Computed values

According to PBEsol ΔSCF on r2SCAN+rVV10 geometries, an N atom (bonded to O and Co) of intact adsorbed Co(CO)3(NO) on (1̄11)-oriented monoclinic HfO₂ after surface hydroxylation (2.3 × 10¹⁴ terminal and 2.3 × 10¹⁴ bridging OH groups/cm²) (surface concentration Γ = 0.76 nm⁻²) (remark: its lab check passed, but had no case like this; a bond of the surface opens) has an EB(N 1s) (adsorbate-free surface E_vac = 0, calibrated to one experimental line) of 405.64 eV.